Calculated properties

B2GP-PLYP-D3(BJ)//ωB97X-D3(BJ) run on ion-pair dissociation of gaseous Pd(OH) into Pd⁺ and OH⁻ by electron impact (remark: not checked against measurements) finished: 0 K thermochemical limit for the reaction = 8.78 eV
r2SCAN-D4//ωB97X-D3(BJ) run on the gas-phase dissociative electron attachment e⁻ + SiCl3(OSiMe3) → SiCl3⁻ + OSiMe3 (remark: not checked against measurements) finished: 0 K thermochemical limit for the reaction = 2.85 eV
r2SCAN-D4//ωB97X-D3(BJ) run on SBr + O⁺ + 2e⁻ channel in the electron ionization of gas-phase SOBr (remark: not checked against measurements) finished: 0 K thermochemical limit for the reaction = 18.61 eV
B2GP-PLYP-D3(BJ)//ωB97X-D3(BJ) run on the gas-phase dissociative ionization e⁻ + InFBr → InF + Br⁺ + 2 e⁻ (remark: not checked against measurements) finished: 0 K thermochemical limit for the reaction = 12.89 eV
ωB97M-V//ωB97X-D3(BJ) run on the gas-phase dissociative electron attachment e⁻ + CCl2I2 → CClI2⁻ + Cl (remark: not checked against measurements) finished: 0 K thermochemical limit for the reaction = 0.60 eV
ωB97M-V//ωB97X-D3(BJ) run on dipolar dissociation (DD) channel e⁻ + CFI3 → F⁻ + [CI3]⁺ + e⁻ (gas phase) (remark: not checked against measurements) finished: 0 K thermochemical limit for the reaction = 8.47 eV
CCSD(T)//ωB97X-D3(BJ) run on the gas-phase dissociative electron attachment e⁻ + ZnH(SMe) → ZnH + SMe⁻ (remark: not checked against measurements) finished: 0 K thermochemical limit for the reaction = 1.66 eV
CCSD(T)//ωB97X-D3(BJ) run on the gas-phase dissociative electron attachment e⁻ + HfOBr2 → HfOBr + Br⁻ (remark: not checked against measurements) finished: 0 K thermochemical limit for the reaction = 1.06 eV
r2SCAN-D4//ωB97X-D3(BJ) run on dipolar dissociation (DD) channel e⁻ + BiBr3 → Br⁻ + [BiBr2]⁺ + e⁻ (gas phase) (remark: not checked against measurements) finished: 0 K thermochemical limit for the reaction = 7.37 eV
B2GP-PLYP-D3(BJ)//ωB97X-D3(BJ) run on gas-phase dissociative electron attachment e⁻ + BMeCl2 → BMeCl + Cl⁻ (remark: not checked against measurements) finished: 0 K thermochemical limit for the reaction = 1.63 eV
CCSD(T)//ωB97X-D3(BJ) run on gas-phase dissociative ionization e⁻ + C6H5I → Ph + I⁺ + 2 e⁻, parent molecule: iodobenzene finished: 0 K thermochemical limit for the reaction = 13.10 eV
ωB97M-V//ωB97X-D3(BJ) run on gas-phase electron-impact dissociative ionization e + Ni(C2H4)(CO)3 → Ni(C2H4)(CO)2⁺ + CO + 2e (remark: not checked against measurements; far from the other functionals; the double hybrid and the other functionals disagree) finished: 0 K thermochemical limit for the reaction = 7.91 eV
PBE0-D3(BJ)//ωB97X-D3(BJ) run on the gas-phase dissociative ionization e⁻ + ZnCl(OiPr) → ZnCl + OiPr⁺ (rearranged) + 2 e⁻ (remark: not checked against measurements) finished: 0 K thermochemical limit for the reaction = 9.06 eV
CCSD(T)//ωB97X-D3(BJ) run on dipolar dissociation (DD) channel e⁻ + AsH2I → H⁻ + [AsHI]⁺ + e⁻ (gas phase) (remark: not checked against measurements) finished: 0 K thermochemical limit for the reaction = 10.62 eV
B2GP-PLYP-D3(BJ)//ωB97X-D3(BJ) run on the gas-phase dissociative electron attachment e⁻ + SnMe(OH)2 → SnMe(OH)⁻ + OH (remark: not checked against measurements) finished: 0 K thermochemical limit for the reaction = 1.80 eV
ωB97M-V//ωB97X-D3(BJ) run on ion-pair dissociation of gaseous Rh(NH2) into Rh⁺ and NH2⁻ by electron impact (remark: not checked against measurements; an atom's spin-orbit lowering may be too small) finished: 0 K thermochemical limit for the reaction = 9.17 eV